First-principles data

Crystal, Symmetry, Case, Theory, Remark, E_vac − E_CBM [eV]
GaAlSb2(1 0 0) slab, No. 31, thickness t = 8.7 Å, DFT (r2SCAN), -, 3.8
In2Al3Sb5(1 0 0) slab, No. 119, thickness t = 6.7 Å, DFT (r2SCAN), -, 4.7
BaIrGeO6(11-20) slab, No. 149, thickness t = 7.7 Å, hybrid DFT (HSE06), not the ground state, 5.8
Sb6S4Te5, No. 12, "2D sheet, number of layers: 1", DFT (LDA), -, 4.8
vanadium(III) oxyfluoride(0 0 1) slab, No. 92, thickness t = 4.6 Å, hybrid DFT (HSE06), -, 2.9
CuSO4, P21/m, "sheet, 1 layer", rVV10, not the ground state, 6.9
InAl2Sb3(0 1 0) slab, No. 9, thickness t = 20.0 Å, DFT (LDA), -, 4.2
HgAsP(11-20) slab, No. 156, thickness t = 7.0 Å, hybrid DFT (HSE06), doubtful: this k-mesh is coarse for a metal, 4.5